First-principles data

Task: estimate the r2SCAN+D3(BJ)-ATM result for the (10-10) face of Hf3RhPd2Al3 (P-62m) (12.4 Å film).
Answer: calculated energy gap 0.00 eV

Task: estimate the HSE12s result for a (001)-cut slab of Zr3Au2Zn4 (about 14 Å thick ({10-11} on the underlying hexagonal axes), with Cu for the outermost Zn).
Answer: calculated energy gap 0.00 eV

Task: estimate the PBEsol result for the (11-20) surface of Ga4BP5 (R3m) (3.7 Å film).
Answer: valence band maximum below the vacuum level 5.58 eV

Q: What does HSE06 give for Cd_Mg in half-Heusler MgNiSb (1 in 8)?
A: The energy of substitution is 0.90 eV.

Task: estimate the HSE06 result for Au_Mg in Mg2Ag5Cu (Pbam) (1 in 8).
Answer: density of states within about 0.4 eV of the Fermi energy 0.237 states/eV per atom

Task: estimate the OFR2 result for ScRu2Ge2 (I4/mmm).
Answer: density of states within about 0.4 eV of the Fermi energy 0.546 states/eV per atom

Q: What does r2SCAN give for the (1 0 0) face of NaMn3O6 (C2/m) (9.4 Å film)?
A: The electron work function is 5.93 eV.

Task: estimate the r2SCAN result for Ge substituting for Sn in Ti2NbSn (P42/mmc) (1 in 8).
Answer: density of states within about 0.4 eV of the Fermi energy 1.280 states/eV per atom